Calculated properties

a-InGaZnO (In:Ga:Zn = 1:2:1), nearest metal to an H on metal at an O vacancy holding one H (charge -1; with two electrons trapped on metals) / HSE06 ΔSCF on r2SCAN geometries (remark: not checked against measurements; a learned potential made the glass; some sites may ionize in a larger cell; most sites are probably less stable than at charge +1) / In 3d binding energy shift scatter (1σ, 4 sites where the selected atom is In): 0.10 eV
amorphous In-Ga-Zn oxide (In:Ga:Zn = 3:1:2), metal with a share of the trapped electrons at an O vacancy holding one H (charge -1; with two electrons trapped on metals) / LAK ΔSCF on r2SCAN geometries (remark: not checked against measurements; a learned potential made the glass; most sites may ionize in a larger cell; some sites aren't minima in HSE06; some sites include a lasting rearrangement of the glass; most sites are probably less stable than at charge +1) / In 3d binding energy shift scatter (1σ, 28 sites where the selected atom is In): 0.32 eV